DFT results

## migration of Li atoms through the bulk rhodium lattice
PBEsol results
remark: the same calculation in r2SCAN missed its lab check
Li–V pair migration energy (Rh sites): 1.75 eV
migration barrier of the Li interstitial or interstitialcy: 1.69 eV